Simulation summary

(010) 180° DW in polar Pca21-phase Hf0.806Ce0.194O2, tetragonal distortion pattern preserved across the wall, polar layers aligned, single random configuration of 216 sites; LDA on r2SCAN+rVV10 geometries (remark: not checked against measurements; a layer may have turned towards the monoclinic phase; the walls aren't all flat); DW energy 169 mJ/m²